HSE06 on r2SCAN geometries predicts that a Zn atom (bonded to 4 O; 2.57 Å from the defect) at interstitial H (charge -1; as a hydroxyl; nearest metals Ga at 2.4 Å, In at 2.5 Å, Zn at 2.6 Å, In at 2.6 Å and Ga at 3.5 Å) in amorphous InGaZnO4 (cooled at 3 K/ps) (remark: such values missed their lab check; a learned potential made the glass; metals trap two of the electrons, and in HSE06 such forms are almost never as stable as charge +1; includes a lasting rearrangement of the glass) has a QCC C_Q for Zn-67 of 23.8 MHz.